Cs5K24 in I-43m by r²SCAN → modulus of rigidity (G) 1 GPa, tensile modulus 3 GPa